Compound & Symmetry & System & Functional & Result \\
\hline
Ge4S2SeTe & Pm & +2% biaxial strain in the (001) plane & rev-vdW-DF2 & a-axis lattice constant 4.539 Å; lattice parameter b 3.943 Å; lattice constant c 10.84 Å; ρ 4.806 g/cm³; avg. NN distance r_NN 2.513 Å; minimum distance from Ge to its nearest neighbors 2.410 Å \\
NaLi3Ta2Nb2O12 & Cm & +3% biaxial strain in the (001) plane & PBE & a-axis lattice constant 13.87 Å; lattice parameter b 7.084 Å; lattice constant c 7.711 Å; ρ 4.155 g/cm³; avg. NN distance r_NN 1.928 Å; minimum distance from O to its nearest neighbors 1.788 Å \\